CCSD(T)//ωB97X-D3(BJ) run on unimolecular decomposition of InOCl(g) to InO(g) and Cl(g) (remark: not checked against measurements) finished: dissociation energy at 0 K = 3.30 eV